| compound | space group | system | theory | substitution energy [eV] |
|---|---|---|---|---|
| tetragonal indium(II) telluride | No. 140 | Pb_In (4-fold site), 1 out of 16 | MACE-MPA-0 (machine-learned potential) | 0.55 |